Relaxed structures from a DFT study of one Ne atom in amorphous InGaZnO4

They can include metastable forms, forms that only their symmetry keeps from distorting, and reference structures, such as a clean host or a free molecule. Many lattices were held, and may come from another functional. Learned potentials proposed many of the starting structures, and made any amorphous part.

A cell of the film with one added Ne (15 Ga, 15 In, 1 Ne, 60 O and 15 Zn atoms), relaxed in r2SCAN+rVV10:
106
Lattice="10.6011 -0.0591 0.396 -0.0658 11.1756 0.1411 0.3938 0.1382 10.859" pbc="T T T"
Zn 2.388 8.977 0.548
O 0.213 2.715 0.566
Ga 9.23 3.67 0.793
In 9.816 7.129 0.914
Zn 5.816 2.948 1.032
O 5.957 4.923 0.991
Ga 0.618 0.95 1.119
O 3.478 7.314 1.225
O 9.354 9.193 1.243
Zn 2.295 5.775 1.378
Zn 3.007 2.492 1.567
O 4.425 0.065 1.875
O 7.138 1.844 1.984
O 8.103 6.737 2.036
Ga 6.821 8.024 1.95
O 0.518 6.432 2.062
O 9.693 0.423 2.366
O 1.86 1.11 2.535
O 2.228 4.155 2.475
O 4.582 2.845 2.58
O 8.86 3.971 2.583
O 2.16 9.166 2.568
O 6.981 9.691 2.677
In 6.96 5.187 2.873
Ga 8.873 9.948 2.889
Zn 5.59 1.227 2.966
In 0.245 4.509 3.03
Ga 3.788 7.876 2.986
O 5.58 7.149 3.065
Ga 2.994 10.756 3.141
In 8.617 1.834 3.439
In 0.801 7.822 3.661
Zn 3.677 4.099 3.856
O 2.839 6.656 4.015
O 9.549 8.672 4.064
O 4.295 9.373 4.094
O 10.532 2.588 4.389
Ga 6.165 10.022 4.365
Ga 1.448 1.653 4.522
O 5.342 4.84 4.499
Ne 0.122 10.828 4.496
O 8.006 11.003 4.647
O 2.656 0.149 4.771
O 5.647 0.561 4.822
O 7.727 5.621 4.819
O 0.37 5.796 4.769
O 7.887 2.635 5.202
O 2.783 2.838 5.181
In 5.615 6.942 5.198
O 6.662 8.702 5.549
O 1.402 8.414 5.679
Zn 8.56 9.216 5.686
Ga 9.254 5.803 5.78
Zn 3.081 9.433 5.785
In 6.622 4.035 6.022
Zn 7.319 0.941 6.092
In 4.096 1.221 6.051
In 2.233 6.436 6.056
O 0.581 1.599 6.341
Zn 9.572 2.665 6.371
O 4.072 7.581 6.598
O 9.01 7.34 6.766
O 5.678 2.418 7.012
Zn 1.998 3.202 7.021
O 9.101 4.43 7.037
O 3.241 4.89 7.076
O 6.204 5.923 7.055
O 9.473 10.016 7.14
O 3.884 10.461 7.28
O 8.492 1.345 7.626
Ga 7.536 7.01 7.83
In 10.659 8.459 7.808
Ga 10.213 0.316 7.851
O 3.148 1.793 7.892
O 0.947 6.624 7.858
Ga 4.543 5.764 8.035
In 4.759 8.911 8.331
O 1.02 10.233 8.329
O 6.794 8.586 8.361
O 0.88 3.6 8.529
In 10.035 5.062 8.843
In 4.732 2.677 8.974
In 2.649 11.254 9.109
O 5.378 4.6 9.236
O 8.222 6.102 9.234
O 4.204 7.108 9.282
Zn 2.134 6.786 9.462
O 9.966 0.46 9.75
In 8.067 1.356 9.738
O 9.486 8.559 9.689
Ga 7.714 9.02 9.939
Zn 7.139 4.792 10.042
Ga 1.793 3.619 10.129
O 4.075 10.035 10.096
O 8.524 3.375 10.248
O 7.152 10.692 10.32
O 6.031 1.862 10.353
O 2.625 5.209 10.435
O 1.329 8.267 10.416
O 3.155 2.376 10.503
Ga 10.643 9.949 10.527
O 10.373 5.338 10.919
Zn 5.262 6.62 10.989
O 1.555 10.973 10.967
O 6.587 8.088 11.098
Zn 5.478 11.065 11.153

A cell of the film with one added Ne (15 Ga, 15 In, 1 Ne, 60 O and 15 Zn atoms), relaxed in r2SCAN+rVV10:
106
Lattice="10.6011 -0.0591 0.396 -0.0658 11.1756 0.1411 0.3938 0.1382 10.859" pbc="T T T"
O 0.233 2.735 0.534
Zn 2.376 8.966 0.525
Ga 9.212 3.622 0.742
O 5.972 4.896 0.938
In 9.807 7.08 0.887
Zn 5.784 2.935 1.008
Ga 0.634 0.949 1.072
O 3.517 7.337 1.182
O 9.271 9.143 1.164
Zn 2.331 5.813 1.464
Zn 2.992 2.496 1.559
O 4.377 0.064 1.849
O 7.11 1.82 1.945
Ga 6.845 7.999 1.894
O 0.503 6.414 2.042
O 8.121 6.709 2.048
O 9.68 0.436 2.276
O 1.836 1.097 2.511
O 8.848 3.937 2.534
O 2.218 4.144 2.48
O 2.155 9.152 2.519
O 4.57 2.834 2.573
O 6.976 9.68 2.61
In 6.951 5.156 2.833
Ga 8.874 9.964 2.804
Zn 5.569 1.208 2.928
Ga 3.817 7.885 2.942
In 0.226 4.47 2.991
O 5.597 7.142 3.023
Ga 2.945 10.743 3.115
In 8.595 1.813 3.4
In 0.812 7.815 3.62
Zn 3.657 4.055 3.862
O 2.842 6.653 3.937
O 9.635 8.778 3.999
O 4.292 9.377 4.046
Ga 6.159 10.012 4.295
O 10.493 2.548 4.365
Ga 1.36 1.569 4.536
O 5.329 4.829 4.45
O 7.984 11.018 4.574
O 0.383 5.761 4.728
O 2.554 0.073 4.753
O 5.608 0.535 4.781
O 7.728 5.579 4.78
O 7.854 2.627 5.162
O 2.731 2.767 5.152
In 5.643 6.925 5.151
O 6.677 8.696 5.472
O 1.423 8.377 5.619
Zn 8.56 9.197 5.57
Ga 9.263 5.744 5.734
Zn 3.102 9.38 5.743
Zn 7.264 0.929 6.029
In 4.058 1.187 6.009
In 6.577 4.01 5.978
In 2.261 6.417 5.997
O 0.517 1.558 6.346
Zn 9.528 2.635 6.347
O 4.1 7.585 6.531
O 9.033 7.293 6.705
O 3.337 4.876 6.943
O 5.639 2.397 6.971
Zn 2.046 3.222 6.982
O 9.138 4.403 7.018
O 6.229 5.909 7.006
O 9.513 9.972 6.973
O 3.901 10.423 7.231
O 8.425 1.302 7.569
In 10.667 8.441 7.719
Ga 10.103 0.236 7.781
O 1.014 6.667 7.821
Ga 7.575 6.974 7.79
O 3.136 1.742 7.861
Ga 4.574 5.755 7.978
O 6.849 8.559 8.29
In 4.831 8.9 8.285
O 0.983 10.207 8.274
O 1.072 3.881 8.472
In 10.079 5.134 8.785
In 4.689 2.667 8.945
In 2.662 11.141 9.006
Ne 0.877 1.666 9.114
O 5.382 4.58 9.184
O 8.222 6.037 9.19
O 4.238 7.104 9.215
Zn 2.181 6.837 9.429
O 9.683 0.153 9.644
O 9.485 8.457 9.609
In 7.95 1.291 9.678
Ga 7.741 9.014 9.892
Zn 7.152 4.711 9.984
O 4.048 9.972 10.052
O 8.53 3.282 10.198
Ga 1.823 3.772 10.165
O 6.967 10.629 10.163
O 5.973 1.847 10.337
O 1.304 8.27 10.402
O 3.155 2.486 10.496
O 2.674 5.33 10.497
Ga 10.635 9.857 10.472
O 10.374 5.293 10.886
Zn 5.265 6.588 10.938
O 1.52 10.967 10.895
O 6.639 8.023 11.037
Zn 5.405 11.031 11.139
